DFT results

[optB88-vdW on rev-vdW-DF2 geometries] unmodified copper (111), ordered monolayer of the phosphonic acid C6H7O3P (R-PO(OH)2 → RPO3* + H2, R = phenyl) (remark: this kind of calculation missed its lab check; at one density or more, includes a rearrangement of the surface; at one density or more, without spin, though the layer may be magnetic): surface density that minimises the energy per adsorbed molecule (3.64, 4.55 and 5.21 compared) = 4.55 molecules/nm²
[r2SCAN+rVV10 on rev-vdW-DF2 geometries] bare monoclinic HfO2(-111), ordered monolayer of the thiol C10H5F17S (R-SH → RS* + H*, R = 1H,1H,2H,2H-perfluorodecyl, H* on a surface anion) (remark: this kind of calculation missed its lab check; at one density or more, protons moved, so the layer isn't quite the equation's product): coverage Γ with the lowest energy per adsorbed molecule (2.29 or 3.44) = 2.29 molecules/nm²
[optB88-vdW on rev-vdW-DF2 geometries] bare monoclinic WO3(001), ordered monolayer of the thiol C12H26S (R-SH → RS* + H*, R = dodecyl, H* on a surface anion) (remark: this kind of calculation missed its lab check; at one density or more, protons moved, so the layer isn't quite the equation's product): coverage Γ with the lowest energy per adsorbed molecule (1.84 or 3.69) = 3.69 molecules/nm²
[r2SCAN+rVV10 on rev-vdW-DF2 geometries] unmodified ruthenium (0001), ordered monolayer of the sulfonic acid C8H18O3S (R-SO3H → RSO3* + ½ H2, R = octyl) (remark: this kind of calculation missed its lab check): surface density that minimises the energy per adsorbed molecule (3.17, 3.97 and 4.54 compared) = 4.54 molecules/nm²
[rev-vdW-DF2] bare TiN(100) surface, ordered monolayer of the thiol C18H38S (R-SH → RS* + ½ H2, R = octadecyl) (remark: this kind of calculation missed its lab check): surface density that minimises the energy per adsorbed molecule (3.2, 3.74 and 4.48 compared) = 4.48 molecules/nm²
[BEEF-vdW on rev-vdW-DF2 geometries] surface-hydroxylated alpha-Al₂O₃(0001) with bridged OH groups at an areal density of 15.3 nm⁻², ordered monolayer of the silanetriol C2H8O3Si (O-H* + R-Si(OH)3 → O-Si(OH)2R* + H2O, R = ethyl) (remark: this kind of calculation missed its lab check; the silanes aren't cross-linked): coverage Γ with the lowest energy per adsorbed molecule (3.41 or 5.11) = 3.41 molecules/nm²
[optB88-vdW on rev-vdW-DF2 geometries] low-cristobalite SiO₂(101) with single (non-geminal) silanols at an areal density of 4.9 nm⁻², ordered monolayer of the silanetriol C6H8O3Si (O-H* + R-Si(OH)3 → O-Si(OH)2R* + H2O, R = phenyl) (remark: this kind of calculation missed its lab check; the silanes aren't cross-linked; at one density or more, includes a rearrangement of the surface): coverage Γ with the lowest energy per adsorbed molecule (2.45 or 4.9) = 2.45 molecules/nm²
[rev-vdW-DF2] bare Cu2O(111), ordered monolayer of the sulfonic acid C4H10O3S (R-SO3H → RSO3* + H*, R = butyl, H* on a surface anion) (remark: this kind of calculation missed its lab check; a non-stoichiometric surface may be more stable; at one density or more, not every molecule is bonded to the surface; at one density or more, protons moved, so the layer isn't quite the equation's product; at one density or more, includes a rearrangement of the surface): coverage Γ with the lowest energy per adsorbed molecule (3.23 or 4.84) = 3.23 molecules/nm²